DD-r²SCAN gives a substitutional Tc impurity at the Sn site in rutile SnO2 (net spin 2 μB at charge +1 and 3 μB at charge 0) (remark: such barriers missed their lab check, and real ones can be far lower) a classical capture barrier from the configuration-coordinate curves (electron capture at charge +1) of 0.41 eV, a Marcus capture barrier (electron capture at charge +1) of 0.47 eV and a Marcus capture barrier (hole capture at charge 0) of 0.21 eV.
HISS predicts that a substitutional Rh impurity at the Ti site in rutile TiO2 in P42/mnm (net spin 3 μB at charge +2 and 2 μB at charge +1) (remark: the carrier changes its orbital on the way; depends on the cell's size; the host also self-traps holes; from an extrapolated curve; such barriers missed their lab check, and real ones can be far lower) has a classical capture barrier from the configuration-coordinate curves (hole capture at charge +1) of 0.11 eV and a Marcus capture barrier (hole capture at charge +1) of 0.03 eV.
r²SCAN predicts that In on Ga's site next to interstitial H in wurtzite GaN in P63mc (net spin 1 μB at charge 0 and 0 μB at charge -1, in a metastable form at charge 0) (remark: one charge is never the lowest (negative U); the pair isn't bound at some charges; such barriers missed their lab check, and real ones can be far lower) has a classical capture barrier from the configuration-coordinate curves (electron capture at charge 0) of 0.01 eV, a Marcus capture barrier (electron capture at charge 0) of 0.02 eV and a Marcus capture barrier (hole capture at charge -1) of 0.14 eV.
r²SCAN predicts that a substitutional Sb impurity at the Hf site in ZrHfO4 in Pc (net spin 1 μB at charge 0 and 0 μB at charge -1) (remark: one charge is never the lowest (negative U); such barriers missed their lab check, and real ones can be far lower) has a classical capture barrier from the configuration-coordinate curves (electron capture at charge 0) of 0.36 eV and a Marcus capture barrier (electron capture at charge 0) of 0.33 eV.